Computed values

CaBi2 (space group Cmcm, No. 63), (101) slab | r2SCAN+rVV10 | E_surf 0.66 J/m²
karrooite (MgTi2O5), (100) slab | r2SCAN+rVV10 | E_surf 1.16 J/m²
HgAl2Te4 (space group I-4, No. 82), (110) slab | r2SCAN+rVV10 (remark: may be polar) | E_surf 0.55 J/m²
AuRhTe4 (space group P2/m), (100) surface | r2SCAN+rVV10 | E_surf 0.45 J/m²
Co5Al3 (space group Cmmm, No. 65), (010) slab | DFT (r2SCAN) | E_surf 2.30 J/m²
DyMg2Cu9 (space group P6_3/mmc, No. 194), (10-11) slab | DFT (r2SCAN) | E_surf 1.49 J/m²
Nb4W5 (space group I4/mmm), (219) surface | DFT (r2SCAN) | E_surf 3.29 J/m²
rock-salt ZnS, (331) slab | DFT (r2SCAN) (remark: perhaps lowered by a distortion) | E_surf 0.28 J/m²